Relaxed structures from a DFT study of these cases:
- the reaction In(SCH3)2* + F* + CH3SH(g) → In(SCH3)3* + HF(g) at a top In atom (originally bonded to 6 F) on InF3(01-12)
- the reaction In(SCH3)3* → In vacancy + In(SCH3)3(g) at a top In atom (originally bonded to 6 F) on InF3(01-12)
- the reaction In* + 3 F* → In vacancy + InF3(g) at a top In atom (originally bonded to 6 F) on InF3(01-12)
- the reaction In* + 3 F* + 3 CH3SH(g) → In vacancy + In(SCH3)3(g) + 3 HF(g) at a top In atom (originally bonded to 6 F) on InF3(01-12)
- the vacancy left by removing a top In atom (originally bonded to 6 F) and 3 F on InF3(01-12)
- the etch reaction InF3(s) + 3 CH3SH(g) → In(SCH3)3(g) + 3 HF(g) of bulk InF3 (R-3c)
- a top In atom (originally bonded to 6 F) carrying 2 SCH3 (the surface has 2 F fewer) on InF3(01-12)
- a top In atom (originally bonded to 6 F) carrying 3 SCH3 (the surface has 3 F fewer) on InF3(01-12)

They can include metastable forms and reference structures, such as a clean host or a free molecule. Learned potentials proposed many of the starting structures, and made any amorphous part.

A slab (C3F69H9In24S3), relaxed in r2SCAN+rVV10 with the first 24 atoms held:
108
Lattice="11.4597 0 0 5.7299 10.2496 0 0 0 30" pbc="T T F"
F 4.925 1.24 6.003
F 10.655 1.24 6.003
F 7.801 6.435 6
F 13.531 6.436 6
F 10.554 8.828 6.565
F 16.284 8.828 6.565
F 7.689 9.105 6.56
F 13.419 9.105 6.56
F 5.389 3.709 6.727
F 11.118 3.709 6.727
F 2.524 3.971 6.723
F 8.254 3.971 6.723
In 0.406 0.037 7.272
In 6.136 0.037 7.272
F 1.966 1.437 7.312
F 7.696 1.437 7.312
In 3.796 2.465 7.317
In 9.526 2.465 7.317
In 6.662 5.218 7.319
In 12.392 5.218 7.319
F 4.825 6.239 7.313
F 10.555 6.239 7.314
In 9 7.645 7.278
In 14.73 7.645 7.277
F 4.681 0.942 8.463
F 10.562 1.064 8.521
F 7.549 6.728 8.454
F 13.262 6.745 8.45
F 9.56 8.402 9.147
F 15.37 8.352 9.145
F 6.768 9.463 9.07
F 12.482 9.581 9.121
F 3.71 3.263 9.235
F 9.431 3.349 9.182
F 6.606 4.345 9.2
F 12.365 4.313 9.184
F 8.722 0.899 10.509
F 11.554 6.806 10.535
F 14.503 5.929 10.586
F 8.743 6.006 10.641
F 5.867 6.859 10.574
F 2.936 0.889 10.731
F 5.913 1.785 10.68
F 11.697 1.719 10.875
In 6.902 10.164 10.981
In 6.929 0.027 11.085
In 9.786 2.577 11.093
In 6.916 5.144 11.116
In 12.655 5.132 11.098
In 15.494 7.649 11.145
In 9.794 7.705 11.114
In 4.081 2.587 11.204
F 10.767 4.348 11.445
F 13.649 8.503 11.465
F 5.057 4.362 11.556
F 10.837 9.43 11.579
F 16.61 9.373 11.619
F 2.274 3.459 11.668
F 8.009 3.47 11.654
F 7.989 8.609 11.695
F 7.224 0.723 13.006
F 9.943 1.801 13.003
F 7.257 5.896 13.016
F 12.978 5.978 12.964
F 4.42 6.864 13.022
F 4.265 1.786 13.12
F 10.026 7.11 13.077
F 11.907 3.606 13.603
F 14.924 9.161 13.72
F 6.23 3.505 13.754
F 3.306 4.028 14.431
F 11.978 8.716 14.528
F 8.745 9.392 14.498
In 10.616 2.53 14.842
F 9.075 3.955 14.828
In 12.955 4.962 14.804
In 13.468 10.136 14.848
In 7.23 4.967 14.883
F 0.613 1.082 15.049
In 4.842 2.593 15.007
In 4.322 7.681 14.962
In 10.113 7.801 15.025
F 6.076 8.702 15.182
F 11.344 6.136 15.376
F 5.535 6.076 15.453
F 8.412 6.529 15.485
F 6.169 1.004 15.578
F 9.08 1.337 15.568
F 14.208 6.424 15.553
F 11.851 3.667 16.126
F 14.562 8.936 16.2
In 7.595 9.946 16.2
F 6.268 3.701 16.25
S 3.159 1.987 16.681
S 9.804 8.705 17.287
H 10.145 0.434 17.484
H 5.053 1.106 17.937
H 11.296 1.748 17.895
H 9.773 6.396 18.017
H 8.129 7.087 17.998
C 10.899 0.775 18.188
C 4.171 1.694 18.168
C 9.172 7.276 18.237
S 6.508 9.796 18.361
H 4.453 2.664 18.572
H 3.537 1.159 18.873
H 10.443 0.873 19.173
H 9.268 7.537 19.288

A slab (C3F69H9In24S3), relaxed in r2SCAN+rVV10 with the first 24 atoms held:
108
Lattice="11.4597 0 0 5.7299 10.2496 0 0 0 30" pbc="T T F"
F 4.925 1.24 6.003
F 10.655 1.24 6.003
F 7.801 6.435 6
F 13.531 6.436 6
F 10.554 8.828 6.565
F 16.284 8.828 6.565
F 7.689 9.105 6.56
F 13.419 9.105 6.56
F 5.389 3.709 6.727
F 11.118 3.709 6.727
F 2.524 3.971 6.723
F 8.254 3.971 6.723
In 0.406 0.037 7.272
In 6.136 0.037 7.272
F 1.966 1.437 7.312
F 7.696 1.437 7.312
In 3.796 2.465 7.317
In 9.526 2.465 7.317
In 6.662 5.218 7.319
In 12.392 5.218 7.319
F 4.825 6.239 7.313
F 10.555 6.239 7.314
In 9 7.645 7.278
In 14.73 7.645 7.277
F 4.727 0.986 8.478
F 10.446 1.013 8.479
F 7.54 6.728 8.463
F 13.304 6.677 8.477
F 9.549 3.524 9.093
F 9.619 8.376 9.131
F 12.468 9.506 9.104
F 3.699 3.299 9.244
F 6.617 4.303 9.176
F 12.345 4.254 9.168
F 15.363 8.271 9.164
F 6.805 9.671 9.159
F 8.648 0.975 10.299
F 11.784 1.824 10.512
F 11.559 6.722 10.502
F 8.871 5.95 10.565
F 14.576 5.907 10.635
F 3.023 0.921 10.732
F 5.965 1.772 10.684
F 5.935 6.814 10.651
In 9.889 2.551 10.871
In 6.984 0.006 11.038
In 12.708 5.093 11.017
In 7.026 5.107 11.057
In 9.816 7.698 11.109
In 1.211 0.064 11.196
In 4.137 2.598 11.187
In 15.578 7.632 11.198
F 16.573 9.423 11.433
F 8.152 3.445 11.512
F 5.183 4.323 11.612
F 13.759 8.539 11.572
F 8.035 8.611 11.637
F 10.928 9.366 11.584
F 2.378 3.534 11.832
F 11.025 4.092 11.761
F 9.842 1.583 12.686
F 7.569 5.774 12.935
F 13.014 5.981 12.889
F 7.303 0.591 12.998
F 10.279 6.915 12.994
F 0.97 1.044 13.05
F 4.411 1.707 13.066
F 4.382 6.884 13.145
F 6.614 3.259 13.628
F 15.482 9.302 13.842
In 10.954 2.015 14.329
F 6.688 8.699 14.31
F 9.352 9.218 14.33
F 3.848 4.027 14.36
F 12.368 8.453 14.408
F 9.558 3.68 14.494
F 12.443 3.445 14.601
In 13.62 5.138 14.622
In 7.696 4.697 14.707
In 13.741 9.996 14.757
In 5.191 2.402 14.88
In 10.555 7.533 14.94
In 4.912 7.767 15.068
F 6.156 6.037 15.235
F 9.315 1.258 15.407
F 8.966 6.16 15.422
F 11.937 5.985 15.5
F 6.388 0.777 15.556
F 0.565 0.903 15.689
F 14.856 6.337 15.676
In 7.889 9.647 15.801
F 6.592 3.529 16.102
F 14.659 8.822 16.171
S 3.342 1.732 16.433
S 9.993 8.522 17.154
S 6.17 8.384 17.254
H 10.579 0.173 17.402
H 5.201 0.899 17.777
H 8.482 6.747 17.839
C 4.323 1.51 17.959
H 10.191 6.29 18.034
C 9.464 7.09 18.15
C 16.679 9.686 18.106
H 4.613 2.502 18.301
H 15.844 9.195 18.599
H 3.689 1.033 18.703
H 5.868 10.151 18.846
H 9.435 7.414 19.188

A slab (C3F69H9In24S3), relaxed in r2SCAN+rVV10 with the first 24 atoms held:
108
Lattice="11.4597 0 0 5.7299 10.2496 0 0 0 30" pbc="T T F"
F 4.925 1.24 6.003
F 10.655 1.24 6.003
F 7.801 6.435 6
F 13.531 6.436 6
F 10.554 8.828 6.565
F 16.284 8.828 6.565
F 7.689 9.105 6.56
F 13.419 9.105 6.56
F 5.389 3.709 6.727
F 11.118 3.709 6.727
F 2.524 3.971 6.723
F 8.254 3.971 6.723
In 0.406 0.037 7.272
In 6.136 0.037 7.272
F 1.966 1.437 7.312
F 7.696 1.437 7.312
In 3.796 2.465 7.317
In 9.526 2.465 7.317
In 6.662 5.218 7.319
In 12.392 5.218 7.319
F 4.825 6.239 7.313
F 10.555 6.239 7.314
In 9 7.645 7.278
In 14.73 7.645 7.277
F 13.264 6.738 8.448
F 4.682 0.945 8.465
F 10.566 1.071 8.523
F 7.541 6.732 8.455
F 9.569 8.416 9.132
F 6.782 9.48 9.072
F 12.486 9.582 9.123
F 3.703 3.277 9.228
F 9.446 3.369 9.173
F 6.596 4.332 9.189
F 12.367 4.32 9.192
F 15.347 8.324 9.168
F 8.716 0.924 10.497
F 11.577 6.82 10.505
F 14.507 5.946 10.613
F 8.761 6.001 10.605
F 5.858 6.87 10.6
F 2.928 0.898 10.75
F 5.903 1.793 10.664
F 11.707 1.722 10.898
In 6.902 10.151 10.998
In 6.929 0.044 11.081
In 9.798 2.588 11.078
In 12.657 5.148 11.108
In 6.924 5.151 11.083
In 9.81 7.702 11.086
In 4.077 2.602 11.188
In 15.493 7.657 11.206
F 10.777 4.357 11.46
F 8.013 3.477 11.625
F 5.069 4.367 11.563
F 13.669 8.56 11.556
F 10.841 9.432 11.568
F 16.567 9.424 11.563
F 2.283 3.482 11.682
F 8.002 8.586 11.667
F 7.222 0.818 12.978
F 9.95 1.924 13.029
F 7.264 5.9 12.97
F 12.992 6.044 12.953
F 10.115 7.04 13.018
F 4.245 1.819 13.112
F 4.361 7.013 13.134
F 11.974 3.717 13.64
F 6.262 3.495 13.764
F 15.074 9.402 13.825
F 8.983 9.48 14.29
F 6.351 8.761 14.353
F 11.989 8.824 14.422
F 3.36 4.078 14.486
In 7.745 0.015 14.819
In 10.637 2.67 14.848
In 7.209 5.021 14.849
In 13.05 5.099 14.82
F 9.076 4.062 14.899
In 10.197 7.842 14.92
In 4.818 2.604 14.991
F 11.968 1.105 15.11
In 4.487 7.942 15.09
F 8.44 6.621 15.33
F 11.445 6.258 15.445
F 5.667 6.241 15.469
F 14.353 6.531 15.524
F 6.161 1.075 15.605
F 9.104 1.468 15.604
In 7.548 9.773 15.824
F 11.906 3.781 16.129
F 6.155 3.783 16.231
F 14.32 9.035 16.226
S 3.05 1.816 16.576
S 9.62 8.688 17.188
H 10.291 0.582 17.289
S 5.761 8.712 17.282
H 9.738 6.337 17.743
H 4.974 1.01 17.85
H 8.066 6.947 17.85
C 16.366 10.131 18.041
C 4.08 1.586 18.067
C 9.109 7.166 18.058
H 4.345 2.578 18.428
H 15.505 9.735 18.575
H 11.319 0.363 18.74
H 3.482 1.068 18.813
H 9.245 7.35 19.122

A slab (C3F69H9In24S3), relaxed in r2SCAN+rVV10 with the first 24 atoms held:
108
Lattice="11.4597 0 0 5.7299 10.2496 0 0 0 30" pbc="T T F"
F 4.925 1.24 6.003
F 10.655 1.24 6.003
F 7.801 6.435 6
F 13.531 6.436 6
F 10.554 8.828 6.565
F 16.284 8.828 6.565
F 7.689 9.105 6.56
F 13.419 9.105 6.56
F 5.389 3.709 6.727
F 11.118 3.709 6.727
F 2.524 3.971 6.723
F 8.254 3.971 6.723
In 0.406 0.037 7.272
In 6.136 0.037 7.272
F 1.966 1.437 7.312
F 7.696 1.437 7.312
In 3.796 2.465 7.317
In 9.526 2.465 7.317
In 6.662 5.218 7.319
In 12.392 5.218 7.319
F 4.825 6.239 7.313
F 10.555 6.239 7.314
In 9 7.645 7.278
In 14.73 7.645 7.277
F 4.687 0.946 8.466
F 10.542 1.037 8.508
F 7.538 6.736 8.45
F 13.266 6.741 8.453
F 9.562 8.402 9.144
F 15.366 8.365 9.139
F 6.773 9.507 9.097
F 12.493 9.558 9.103
F 3.706 3.283 9.226
F 9.434 3.289 9.218
F 6.598 4.34 9.195
F 12.378 4.303 9.173
F 11.554 6.822 10.521
F 8.738 0.893 10.557
F 14.507 5.933 10.585
F 8.737 6.012 10.621
F 5.86 6.858 10.568
F 2.934 0.903 10.715
F 5.905 1.799 10.658
F 11.687 1.733 10.893
In 6.918 0.035 11.044
In 6.903 10.192 11.025
In 6.914 5.147 11.101
In 12.649 5.142 11.074
In 9.788 7.705 11.114
In 15.49 7.663 11.13
In 4.066 2.603 11.187
In 9.789 2.576 11.184
F 10.761 4.375 11.411
F 13.646 8.514 11.467
F 5.057 4.364 11.564
F 10.834 9.431 11.558
F 16.618 9.363 11.64
F 2.255 3.471 11.675
F 8 3.478 11.66
F 7.982 8.609 11.695
F 12.975 6.015 12.935
F 7.19 0.701 12.971
F 7.31 5.857 13.008
F 4.447 6.845 12.995
F 4.286 1.749 13.072
F 9.916 1.826 13.103
F 10.026 7.103 13.076
F 6.296 3.447 13.691
F 11.722 3.672 13.664
F 14.953 9.126 13.711
F 0.89 1.053 14.329
F 3.275 3.97 14.315
F 8.768 9.397 14.384
F 11.857 8.743 14.565
In 12.932 4.975 14.743
In 7.34 4.849 14.835
In 13.425 10.091 14.781
In 4.86 2.608 14.917
In 4.324 7.62 14.932
In 10.74 2.343 15.026
F 9.152 3.823 15.018
In 10.038 7.8 15.036
F 5.679 6.105 15.362
F 11.388 6.246 15.434
F 8.482 6.428 15.438
F 6.138 0.993 15.526
F 9.006 1.217 15.548
F 5.944 8.767 15.53
F 14.316 6.28 15.553
In 7.532 10.227 15.93
F 12.086 3.697 16.126
F 14.397 8.772 16.12
F 6.267 3.698 16.205
S 3.261 2.09 16.668
S 9.215 8.739 17.275
S 11.562 1.215 17.354
H 7.353 7.181 17.471
H 15.235 10.193 17.505
H 5.086 0.899 17.769
C 8.246 7.398 18.049
C 4.331 1.618 18.066
H 8.869 6.509 18.111
H 16.611 9.256 18.098
C 16.152 10.242 18.075
H 4.8 2.531 18.427
H 3.689 1.196 18.837
H 7.987 7.737 19.05
H 10.22 0.322 19.093

A slab (C3F69H9In24S3), relaxed in r2SCAN+rVV10 with the first 24 atoms held:
108
Lattice="11.4597 0 0 5.7299 10.2496 0 0 0 30" pbc="T T F"
F 4.925 1.24 6.003
F 10.655 1.24 6.003
F 7.801 6.435 6
F 13.531 6.436 6
F 10.554 8.828 6.565
F 16.284 8.828 6.565
F 7.689 9.105 6.56
F 13.419 9.105 6.56
F 5.389 3.709 6.727
F 11.118 3.709 6.727
F 2.524 3.971 6.723
F 8.254 3.971 6.723
In 0.406 0.037 7.272
In 6.136 0.037 7.272
F 1.966 1.437 7.312
F 7.696 1.437 7.312
In 3.796 2.465 7.317
In 9.526 2.465 7.317
In 6.662 5.218 7.319
In 12.392 5.218 7.319
F 4.825 6.239 7.313
F 10.555 6.239 7.314
In 9 7.645 7.278
In 14.73 7.645 7.277
F 4.709 0.972 8.476
F 10.494 1.037 8.496
F 7.534 6.735 8.461
F 13.295 6.709 8.463
F 9.63 8.386 9.114
F 15.331 8.372 9.134
F 12.486 9.546 9.114
F 3.725 3.324 9.206
F 9.471 3.38 9.176
F 6.611 4.287 9.164
F 12.338 4.305 9.19
F 6.778 9.653 9.17
F 8.719 0.895 10.509
F 8.828 5.922 10.545
F 11.608 6.784 10.518
F 14.511 5.924 10.633
F 5.823 6.787 10.551
F 3.011 0.869 10.723
F 5.953 1.778 10.654
F 11.712 1.743 10.824
In 6.969 5.128 11.032
In 6.933 0.009 11.065
In 4.11 2.582 11.129
In 9.828 2.555 11.058
In 12.668 5.101 11.099
In 9.82 7.656 11.067
In 15.498 7.666 11.111
In 6.959 10.212 11.215
F 7.976 8.447 11.544
F 8.061 3.471 11.606
F 5.134 4.317 11.581
F 10.827 4.291 11.598
F 13.685 8.543 11.588
F 10.869 9.37 11.581
F 16.576 9.365 11.558
F 2.319 3.449 11.652
F 7.324 5.95 12.9
F 7.23 0.771 12.976
F 9.903 1.864 13.029
F 12.937 5.889 13.015
F 10.157 6.908 12.981
F 4.325 1.806 13.069
F 4.206 7.005 13.08
F 1.308 0.297 13.303
F 12.15 3.35 13.71
F 6.471 3.455 13.683
F 15.177 9.42 13.928
F 9.174 9.306 14.004
F 3.48 4.155 14.302
F 12.139 8.698 14.36
In 10.574 2.586 14.844
F 9.184 4.121 14.814
In 13.048 4.874 14.826
In 7.317 5.036 14.759
In 13.47 10.241 14.815
In 4.953 2.693 14.855
In 10.317 7.744 14.859
In 15.671 7.703 15.048
F 5.567 6.072 15.113
F 8.458 6.654 15.332
In 7.735 10.097 15.288
F 11.501 6.158 15.425
F 6.092 1.026 15.54
F 11.701 1.058 15.574
F 8.951 1.499 15.639
F 14.275 6.296 15.721
F 11.793 3.748 16.157
F 6.277 3.801 16.158
F 14.257 8.903 16.22
S 3.022 2.035 16.281
S 6.116 8.506 16.517
S 9.773 8.932 16.959
H 10.355 0.052 17.23
C 16.799 9.647 17.714
H 4.745 1.253 17.81
H 8.255 7.211 17.753
C 3.793 1.763 17.911
H 9.96 6.751 17.974
C 9.24 7.564 18.042
H 6.125 10.231 18.19
H 3.923 2.749 18.353
H 3.118 1.169 18.522
H 16.302 9.024 18.455
H 9.221 7.946 19.061

A slab (C3F69H9In24S3), relaxed in r2SCAN+rVV10 with the first 24 atoms held:
108
Lattice="11.4597 0 0 5.7299 10.2496 0 0 0 30" pbc="T T F"
F 4.925 1.24 6.003
F 10.655 1.24 6.003
F 7.801 6.435 6
F 13.531 6.436 6
F 10.554 8.828 6.565
F 16.284 8.828 6.565
F 7.689 9.105 6.56
F 13.419 9.105 6.56
F 5.389 3.709 6.727
F 11.118 3.709 6.727
F 2.524 3.971 6.723
F 8.254 3.971 6.723
In 0.406 0.037 7.272
In 6.136 0.037 7.272
F 1.966 1.437 7.312
F 7.696 1.437 7.312
In 3.796 2.465 7.317
In 9.526 2.465 7.317
In 6.662 5.218 7.319
In 12.392 5.218 7.319
F 4.825 6.239 7.313
F 10.555 6.239 7.314
In 9 7.645 7.278
In 14.73 7.645 7.277
F 4.718 0.98 8.48
F 10.47 1.011 8.485
F 7.556 6.717 8.464
F 13.29 6.715 8.463
F 9.611 8.386 9.124
F 15.345 8.387 9.12
F 12.491 9.548 9.108
F 3.716 3.33 9.2
F 9.462 3.343 9.202
F 6.621 4.281 9.166
F 12.337 4.292 9.178
F 6.768 9.654 9.178
F 5.835 6.776 10.493
F 11.567 6.763 10.501
F 8.737 0.878 10.579
F 8.794 5.927 10.605
F 14.514 5.913 10.602
F 3.004 0.862 10.673
F 5.957 1.77 10.669
F 11.693 1.746 10.795
In 6.941 5.113 11.049
In 4.094 2.566 11.112
In 9.824 2.56 11.111
In 12.669 5.102 11.075
In 9.801 7.662 11.079
In 15.516 7.654 11.078
In 12.665 10.24 11.063
In 6.954 10.237 11.221
F 13.668 8.48 11.505
F 5.102 4.307 11.558
F 10.835 4.294 11.607
F 7.977 8.487 11.603
F 16.606 9.333 11.593
F 10.871 9.358 11.581
F 2.302 3.442 11.652
F 8.058 3.477 11.654
F 7.2 5.929 12.947
F 7.146 0.665 13.01
F 4.3 1.763 13.033
F 12.923 5.894 12.987
F 4.355 6.837 12.977
F 10.133 6.929 13.001
F 9.949 1.823 13.074
F 1.362 0.541 13.281
F 6.405 3.443 13.654
F 14.998 9.259 13.738
F 12.084 3.333 13.769
F 9.257 9.351 14.016
F 3.46 4.12 14.307
F 12.09 8.598 14.658
In 4.941 2.604 14.828
F 9.172 4.076 14.809
In 13.033 4.891 14.8
In 7.261 4.975 14.778
F 6.229 8.574 14.765
In 13.457 10.142 14.841
In 10.544 2.524 14.944
In 4.339 7.672 14.866
In 10.207 7.694 14.918
In 7.709 10.107 15.204
F 8.468 6.519 15.327
F 11.437 6.127 15.433
F 6.025 0.898 15.533
F 8.679 1.585 15.516
F 5.619 6.144 15.482
F 14.277 6.378 15.547
F 6.281 3.712 16.144
F 11.861 3.762 16.192
F 14.598 8.902 16.16
S 3.116 2.048 16.338
S 11.327 0.606 16.394
S 9.188 8.833 16.976
H 7.239 7.395 17.231
H 4.863 1.004 17.672
H 12.326 2.306 17.818
C 8.124 7.613 17.821
C 4.036 1.677 17.87
C 11.789 1.377 17.975
H 8.688 6.698 17.982
H 4.405 2.629 18.249
H 0.936 0.658 18.523
H 10.866 1.56 18.524
H 3.352 1.227 18.585
H 7.849 8.046 18.781

A slab (C3F69H9In24S3), relaxed in r2SCAN+rVV10 with the first 24 atoms held:
108
Lattice="11.4597 0 0 5.7299 10.2496 0 0 0 30" pbc="T T F"
F 4.925 1.24 6.003
F 10.655 1.24 6.003
F 7.801 6.435 6
F 13.531 6.436 6
F 10.554 8.828 6.565
F 16.284 8.828 6.565
F 7.689 9.105 6.56
F 13.419 9.105 6.56
F 5.389 3.709 6.727
F 11.118 3.709 6.727
F 2.524 3.971 6.723
F 8.254 3.971 6.723
In 0.406 0.037 7.272
In 6.136 0.037 7.272
F 1.966 1.437 7.312
F 7.696 1.437 7.312
In 3.796 2.465 7.317
In 9.526 2.465 7.317
In 6.662 5.218 7.319
In 12.392 5.218 7.319
F 4.825 6.239 7.313
F 10.555 6.239 7.314
In 9 7.645 7.278
In 14.73 7.645 7.277
F 4.683 0.972 8.466
F 10.424 0.967 8.462
F 7.585 6.682 8.487
F 13.321 6.687 8.477
F 15.388 8.3 9.145
F 9.636 8.377 9.116
F 6.767 9.568 9.128
F 12.485 9.583 9.104
F 3.801 3.403 9.186
F 9.514 3.398 9.164
F 6.551 4.327 9.213
F 12.374 4.308 9.198
F 3.001 0.851 10.522
F 8.762 0.887 10.501
F 5.994 1.819 10.521
F 11.749 1.767 10.546
F 11.591 6.717 10.523
F 8.88 5.956 10.649
F 5.776 6.669 10.596
F 14.583 5.847 10.709
In 4.114 2.5 11.019
In 9.897 2.546 11.036
In 6.974 0.056 11.062
In 7.034 5.123 11.07
In 12.709 5.079 11.125
In 9.872 7.72 11.09
In 6.943 10.246 11.12
In 15.487 7.666 11.161
F 13.584 8.461 11.33
F 8.083 3.418 11.514
F 16.582 9.378 11.533
F 10.866 9.494 11.501
F 2.361 3.378 11.621
F 8.045 8.559 11.595
F 10.92 4.212 11.692
F 5.369 4.017 12.034
F 7.114 1.011 12.927
F 4.5 1.67 12.905
F 10.107 1.652 12.88
F 7.281 6.018 12.901
F 1.344 0.832 13.015
F 10.391 7.175 13.01
F 12.984 5.664 13.099
F 4.247 7.029 13.1
F 14.378 9.156 13.653
F 7.418 3.613 14.041
In 5.405 3.068 14.119
F 3.461 3.749 14.179
F 11.868 3.315 14.377
F 5.407 9.484 14.44
In 11.343 1.304 14.523
F 11.521 9.26 14.556
F 8.355 8.101 14.695
In 7.531 0.202 14.817
H 3.169 0.989 14.853
In 7.424 5.548 14.915
In 13.246 4.801 14.987
F 9.46 5.606 15.025
F 6.045 7.115 15.021
In 15.517 8.002 15.04
In 10.393 7.56 15.053
F 9.322 1.2 15.347
F 6.13 1.616 15.439
F 14.689 6.209 15.534
F 5.679 4.525 15.567
F 11.985 6.381 15.588
C 3.05 1.234 15.906
H 3.147 2.3 16.101
F 13.842 8.996 16.134
H 3.774 0.69 16.51
S 1.387 0.78 16.503
In 7.278 8.454 16.536
F 13.356 3.937 16.752
F 7.591 6.284 16.85
H 5.175 5.924 17.442
S 9.779 8.451 17.352
S 4.978 8.356 17.506
H 9.565 6.11 17.982
C 4.75 6.652 18.125
H 3.677 6.489 18.206
H 11.154 6.81 18.403
C 10.079 6.975 18.386
H 5.219 6.58 19.103
H 9.721 7.195 19.389
